HSE06 on r2SCAN geometries gives an O atom (bonded to 1 Ga and 2 Zn; 2.96 Å from the defect) at interstitial H (charge -1; as a hydroxyl; nearest metals Ga at 2.5 Å, Ga at 2.6 Å, Ga at 2.6 Å, In at 2.7 Å and Ga at 3.4 Å) in non-crystalline In–Ga–Zn oxide with [In]:[Ga]:[Zn] = 1:2:1 (remark: such values missed their lab check; a learned potential made the glass; metals trap two of the electrons, and in HSE06 such forms are almost never as stable as charge +1; includes a lasting rearrangement of the glass) a ¹⁷O QCC (C_Q) of 5.09 MHz.
HSE gives C on the O site (C_O) in ordered Hf0.5Zr0.5O2 [Pc] (polar orthorhombic phase, Hf and Zr in alternate (001) planes, charge +3, spin 1/2, on the O site with 2 Hf and 2 Zr at a mean 2.19 Å, about C1 symmetry, nucleus: Zr with 6 O at 2.06 to 2.19 Å and 1 C at 2.32 Å, 2.32 Å from the atom with the most spin) (remark: the isotropic part is numerically unsure by about 3 MHz; the isotropic part lacks core polarization) a ⁹¹Zr principal hyperfine coupling constant of smallest magnitude of -0.32 MHz, an intermediate-magnitude principal value of the ⁹¹Zr hyperfine tensor of 5.64 MHz and a largest-magnitude principal value of the ⁹¹Zr hyperfine tensor of -14.8 MHz.
r2SCAN on HSE06 geometries gives Cl on the C site (Cl_C) in 3C-carborundum (3C polytype, charge +2, spin 1/2, about Td symmetry, nucleus: Cl with 4 Si at 2.30 to 2.31 Å, part of the defect, 2.3 Å from the atom with the most spin) (remark: the cell is far too small for this state; the isotropic part lacks core polarization; in a test radical the isotropic part was over 25% off the all-electron value) a ³⁵Cl isotropic hyperfine coupling constant of 95.2 MHz and an A_aniso(³⁵Cl) (A∥ = A_iso + 2A_aniso) of 0.00 MHz.
B3LYP-D4/C-PCM predicts that the first transition state in the aqueous cleavage of the Ge-F bond of Ge(OH)3-F by H3PO4 (3 further explicit waters, etchant at 1 mol/L, associative path; at this point: Ge-O forms and 2 H transfers) has a Ge–F distance to the leaving group of 1.788 Å, a magnitude of the imaginary vibrational frequency of 76 cm⁻¹, a bond-forming Ge–O distance of 2.316 Å and an attack angle relative to the bond to the leaving group of 178 °.
HSE06 at r2SCAN's lattice predicts that the H interstitial paired with an O interstitial (H_i–O_i) in baddeleyite-type hafnium(IV) oxide (C1-symmetric defect with net charge -1) has a H-O bond distance at the defect site of 0.961 Å and a H...O separation between the hydrogen of the defect and the closest acceptor it points towards of 1.935 Å.
optB88-vdW//rev-vdW-DF2 gives the loss of one H atom from adsorbed CHCHCCH to the Ir(211) surface, leaving CHCCHC* and H* (remark: not checked against measurements) a reaction energy with each species adsorbed separately of 0.02 eV.
r²SCAN gives a Si interstitial (Si_i) in zinc-blende Si0.5Ge0.5 (ordered alloy, total magnetic moment 0 μB for q = +2 and 1 μB for q = +1) (remark: it has rearranged away from the named sites; one charge is never the lowest (negative U); such values missed their lab check) a relaxation energy in charge state +2, from the equilibrium geometry of charge state +1 of 0.86 eV.
RPBE//rev-vdW-DF2 gives the reaction Sc(MeCp)3(g) + 3 Al(C2H5)3(g) → Al3Sc(s) + 3 cyclo[C(CH2)CHCHCHCH](g) + 9 C2H4(g) + 6 H2(g) (remark: this method missed its lab check, putting depositions too far uphill) a ZPE-uncorrected reaction energy (electronic energies only) of 11.27 eV, a reaction free energy at 200 °C with each gas at 1 bar of 0.75 eV, a reaction free energy at 300 °C with each gas at 1 bar of -1.07 eV and a reaction free energy at 400 °C with each gas at 1 bar of -2.88 eV.
r2SCAN+rVV10 predicts that Bi 4-mer on monolayer hexagonal BN (energetically preferred 3D or upright adsorption geometry) has a shortest Bi-Bi distance in the cluster of 2.98 Å, a distance to the nearest surface N atom of 3.69 Å, a net Bader charge of the cluster of 0.06 e, a cluster net spin magnetic moment from Hirshfeld analysis of 0.0 μB and an E_adh (vs. isolated cluster at its as-adsorbed geometry, positive if bound) of 0.53 eV.
HSE06 on r2SCAN geometries predicts that an O atom (bonded to 3 In and 1 Ga; 3.89 Å from the defect) at an O vacancy holding one H (charge +1; as H on metal; the missing O was bonded to 1 In and 3 Ga; nearest metals Ga at 1.6 Å, Ga at 2.3 Å, In at 2.4 Å, Ga at 2.5 Å and Ga at 3.1 Å) in non-crystalline In–Ga–Zn oxide with [In]:[Ga]:[Zn] = 1:3:2 (remark: such values missed their lab check; a learned potential made the glass) has a ¹⁷O QCC (C_Q) of -2.65 MHz.
r2SCAN-D4/SMD//B3LYP-D4 gives the aqueous cleavage of the Si-Si bond of Si(SiH3)F2-SiH3 (a cluster model of silicon) by HF with H3O⁺ (3 further explicit waters, etchant at 1 mol/L, its parts already together, associative path) (remark: this method missed its lab check) a maximum Gibbs energy rise from the reactants or any minimum to a later transition state at 25 °C of 107.7 kJ mol⁻¹ and a log10 of the Eyring rate constant per bond (s⁻¹) at 25 °C and 1 M preassociated etchant of -6.1.
ωB97M-V//ωB97X-D3(BJ) predicts that an intermediate of the gas-phase ligand exchange Ru(dmpd)2 + AlH3 → RuH(dmpd) + AlH2(dmpd) (singlet, with both the old and the new bonds; dmpd: 2,4-dimethylpentadienyl) (remark: not checked against measurements) has an enthalpy relative to the separated reactants at 298 K of -94.2 kJ mol⁻¹.
LC-ωPBE-D3(BJ)/SMD//B3LYP-D4 gives Ge–H bond oxidation in GeH(GeH3)2-H (Ge cluster model) by aqueous HO2⁻ (one-step oxidation, [etchant] = 1 M, 6 extra explicit H2O) (remark: this method missed its lab check) a Gibbs free energy of association of the separated reactants into the reactant complex at 25 °C of 18.5 kJ mol⁻¹, a ΔG‡ relative to separated reactants (Ge-O and H-O forming, Ge-H and O-O breaking, 25 °C) of 155.3 kJ mol⁻¹ and a relative free energy of the product complex (PC) at 25 °C, with the sum of the isolated reactants set to zero of -333.1 kJ mol⁻¹.
rev-vdW-DF2 predicts that the reaction 2 AlH3(N(CH3)3)(g) + MoO2F2(g) → Mo(s) + 2 AlF(g) + 4/3 N(CH3)3(g) + 2 CO(g) + 6 H2(g) + 1/3 N2(g) (remark: this method missed its lab check, putting depositions too far uphill) has a ZPE-uncorrected reaction energy (electronic energies only) of 4.89 eV, a reaction free energy at 200 °C with each gas at 1 bar of -1.51 eV, a reaction free energy at 300 °C with each gas at 1 bar of -2.65 eV and a reaction free energy at 400 °C with each gas at 1 bar of -3.80 eV.
RPBE on r2SCAN geometries gives Pt on Si's site in Ti5Si3 [P63/mcm] (rich limits set by the pure elements or spontaneous vacancies, ignoring other compounds) (remark: not checked against measurements; a lower electronic state may exist) a dissolution energy of Pt from bulk Pt (Ti-rich) of -1.57 eV and a dissolution energy of Pt from bulk Pt (Si-rich) of 0.44 eV.
HSE gives As on the Al site (As_Al) in corundum (aluminum(III) oxide) (charge +1, spin 1/2, about C3 symmetry, nucleus: Al with 6 O at 1.82 to 1.99 Å, 2.86 Å from the atom with the most spin, mean of 3 alike) (remark: this charge is never the stable one) a ²⁷Al CQ of -2.53 MHz, a η of 0.57, a net spin within the atom's Voronoi cell of -0.001 electrons, a s-projected spin magnetization within the atom's PAW sphere of -0.001 electrons and a p contribution to the site's PAW-sphere spin magnetisation of -0.001 electrons.
transition-state theory on optB88-vdW//r2SCAN+rVV10 predicts that the reaction O-H* + HfCp(OMe)3 → O-Hf(C5H5)(OMe)2* + MeOH (HfCp(OMe)3 = (cyclopentadienyl)trimethoxohafnium) on a-MoO3 with 4.1 OH/nm² (Mo native oxide model) (1.46 nm² supercell, gas pressure 10 Pa) (remark: r2SCAN+rVV10 missed its lab check on sticking probabilities; an upper limit; from a constrained structure, not a true saddle; includes a rearrangement of the surface; one patch of a glass that a learned potential made; with estimated vibrations) has an Arrhenius activation energy for reaction from the adsorbed state (250 °C) of 0.84 eV and a log10 of the first-order rate constant for reaction of the adsorbed species, in s⁻¹, at 250 °C of 5.5.
r2SCAN+rVV10 on r2SCAN geometries gives amorphous Al2SiO5 with one added La atom (most stable site in each amorphous cell, cell-averaged) (remark: not checked against measurements; a learned potential made the glass; charge or spin leaves the guest in some cells) a (+/0) CTL above the VBM of 3.43 eV.
RPBE on r2SCAN geometries predicts that the Ru interstitial (Ru_i) in zirconium(IV) carbide (ZrC) [Fm-3m] (remark: not checked against measurements) has a dissolution energy of Ru, referenced to bulk Ru of 7.31 eV.
PBEsol (partly with r2SCAN force constants) + T-matrix and Boltzmann transport predicts that Pb on the Ga site (Pb_Ga) in zinc-blende gallium monoarsenide [F-43m] (1×10²⁰ cm⁻³ of defects in the +1 charge state, neglecting phonon-carrier scattering) (remark: the same calculation in r2SCAN missed its lab check on dopants that give free carriers; the defect's scattering is probably a little low; from a small supercell, whose images affect the defect strongly) has a mean phonon-defect scattering rate τ⁻¹ at a frequency of 0.5 THz of 0.069 ns⁻¹, a mean phonon-defect scattering rate τ⁻¹ at a frequency of 1 THz of 3.0 ns⁻¹, a mean phonon-defect scattering rate τ⁻¹ at a frequency of 1.5 THz of 140 ns⁻¹, a mean phonon-defect scattering rate τ⁻¹ at a frequency of 2 THz of 41 ns⁻¹, a mean phonon-defect scattering rate τ⁻¹ at a frequency of 3 THz of 32 ns⁻¹ and a mean phonon-defect scattering rate τ⁻¹ at a frequency of 4 THz of 16 ns⁻¹.
r²SCAN gives an In atom (with a share of the trapped electrons; neighbours O at 2.09, 2.19, 2.24, 2.42 and 2.45 Å; nearest metal Zn at 2.76 Å; 4.7 Å from the defect) at interstitial H (charge -1; as a hydroxyl; nearest metals Zn at 2.4 Å, Ga at 2.5 Å, Ga at 2.7 Å, Zn at 2.9 Å and Zn at 2.9 Å) in a-InGaZnO4 (remark: not checked against measurements; a learned potential made the glass; it may ionize in a larger cell; metals trap two of the electrons, and in HSE06 such forms are almost never as stable as charge +1; without the cell's charged background, about 0.2 eV higher per unit of positive charge; with the core hole its sign may differ) an initial-state In 1s core-level binding energy shift relative to the In average in the defect-free film of -0.15 eV and an initial-state contribution to the In 1s binding energy shift, referenced to the same atom with no defect present of -0.18 eV.
r²SCAN gives an O atom (neighbours Ga at 1.86 Å (which has 3 O), Ga at 1.87 Å (4 O), In at 2.33 Å (5 O), In at 2.47 Å (6 O); 2.11 Å from the defect) at an O vacancy holding one H (charge +1; as H on metal; the missing O was bonded to 1 In and 2 Ga; nearest metals Ga at 1.7 Å, Ga at 1.9 Å, In at 2.2 Å, Ga at 3.4 Å and In at 3.4 Å) in non-crystalline In–Ga–Zn oxide with [In]:[Ga]:[Zn] = 1:4:1 (remark: such values missed their lab check; a learned potential made the glass) a ¹⁷O QCC (C_Q) of -3.81 MHz and a quadrupole asymmetry parameter η of 0.35.
PBEsol on HSE06 geometries gives B on the Si site (B_Si) in sinoite (disilicon dinitride oxide) (charge 0, spin 1/2, about C1 symmetry, nucleus: B with 1 O at 1.45 Å and 3 N at 1.56 to 1.70 Å, part of the defect, 1.7 Å from the atom with the most spin) a ¹¹B isotropic HFCC of -9.26 MHz, an axial part b of the boron-11 hyperfine tensor (where A∥ = a + 2b) of 0.95 MHz, an e²qQ/h for ¹¹B of 0.93 MHz and a net spin within the atom's Voronoi cell of -0.010 electrons.
HSE predicts that CO on P's site in free-standing monolayer phosphorene (remark: not checked against measurements) has a formation energy when neutral (from graphite, O2 gas and black P) of -0.19 eV and a formation energy when neutral (with P from the monolayer itself and the rest from the elements) of -0.18 eV.
ωB97X-D3(BJ) predicts that gaseous WBr5⁺ (singlet, cation of: tungsten pentabromide) has a smallest tungsten–bromine internuclear separation (central atom to ligand) of 2.343 Å, a longest centre–ligand distance r_max(W–Br) of 2.379 Å, a smallest Br–W–Br bond angle of 90 ° and a ∠(Br–W–Br)_max of 180 °.
LAK on r2SCAN geometries predicts that a Zn atom (bonded to 4 O; 3.38 Å from the defect) at interstitial H (charge +1; as a hydroxyl; nearest metals Ga at 2.4 Å, In at 2.6 Å, In at 2.7 Å, In at 3.0 Å and Ga at 3.3 Å) in non-crystalline In–Ga–Zn oxide with [In]:[Ga]:[Zn] = 2:2:1 (remark: such values missed their lab check; a learned potential made the glass; includes a lasting rearrangement of the glass) has a ⁶⁷Zn quadrupolar coupling constant C_Q of 14.6 MHz.
GGA-PBEsol predicts that Al on Cu's site in theta-CuAl2 [I4/mcm] (remark: not checked against measurements) has a hydrostatic strain-induced shift in formation energy at ΔV/V = -1.5% of 81 meV, a hydrostatic strain-induced shift in formation energy at ΔV/V = +1.5% of -79 meV, an E_f(ε) − E_f(0) for biaxial strain ε = -2% in the (001) plane of 171 meV, an E_f(ε) − E_f(0) for biaxial strain ε = +2% in the (001) plane of -111 meV, a change in defect formation energy at -1% strain under uniaxial stress along [100] of 22 meV and a change in defect formation energy at +1% strain under uniaxial stress along [100] of -16 meV.
r2SCAN+rVV10 gives t-phase HfO2 (P42/nmc) doped with 3.12% Gd (cation-site basis) and 1.56% F (anion-site basis) (relaxed lattice parameters and positions (zero stress), one Hf31GdO63F SQS, no configurational averaging) an effective coordination number of Gd of 7.6, a mean interatomic distance from Gd to its bonded neighbors of 2.304 Å, an effective coordination number of Hf of 6.5, a mean interatomic distance from Hf to its bonded neighbors of 2.136 Å, an effective coordination number of O of 3.3 and a mean interatomic distance from O to its bonded neighbors of 2.139 Å.
transition-state theory on HSE06-D3(BJ)//r2SCAN+rVV10 predicts that the reaction NH3(g) → NH2* + H* (dissociative adsorption) at two bonded surface atoms (bare Si and bare Si) on hydrogen-passivated silicon (110) surface outside the reaction site (1.25 nm² slab cell) (remark: r2SCAN+rVV10 missed its lab check on barriers) has a log10 of the gas-surface reaction rate in s⁻¹ per free site at a reactant gas pressure of 1 Torr and 600 °C of 4.7, a log10 of the gas-surface reaction rate in s⁻¹ per free site at a reactant gas pressure of 1 Torr and 800 °C of 4.2, a log10 of the gas-surface reaction rate in s⁻¹ per free site at a reactant gas pressure of 1 Torr and 1000 °C of 4.0, a log k (base 10, s⁻¹) referenced to the adsorbed state, T = 400 °C of 5.5, a log k (base 10, s⁻¹) referenced to the adsorbed state, T = 600 °C of 7.2 and a log k (base 10, s⁻¹) referenced to the adsorbed state, T = 800 °C of 8.3.
r2SCAN+rVV10 predicts that single Cu atom on free-standing monolayer 1H-MoSe2 with one Se of the top layer substituted by O (adsorbed from above) has a QB(Cu) of 0.41 e, a μ_Cu (Hirshfeld) of 0.31 μB, a net spin magnetization of 1 μB, a closest Cu–O distance of 2.01 Å, a closest Cu–Se distance of 2.41 Å and a closest Cu–Mo distance of 2.71 Å.
DFT-LDA predicts that ZrO2:(Ca,Mo) in the polar Pca2₁ phase, on 3.12% and 3.12% of cation sites respectively (σ = 0, Zr30CaMoO64 SQS (one configuration), lowest path found for P reversal of 32 f.u., no constraint on the path) (remark: not checked against measurements) has a polarisation switching barrier of 19.1 meV per formula unit.
HSE predicts that a C vacancy near the interface of SiO2 on 4H-SiC(11-20) (0.8 Å into the 4H-SiC from interface 2, at a site bonded to 1 O + 3 Si) (remark: one site in one model; a metastable level; the defect moves or rebonds away from this site; includes a wider rearrangement of the stack; this method missed its lab check) has a thermodynamic transition level ε(+1/0) relative to the 4H-SiC valence band maximum of 2.01 eV, an EC − E(+1/0) for 4H-SiC of 1.12 eV, a defect level (+1/0) above EV of a-SiO2 of 4.12 eV and an E_CBM(a-SiO2) − ε(+1/0) of 3.35 eV.